Simulation summary

In₂SbAs [P4̄m2], (114) facet
functional: r2SCAN
ionization energy: 4.90 eV

Lu7TiNb8C16 [P-1]
functional: r2SCAN
net moment: 0.00 μB/atom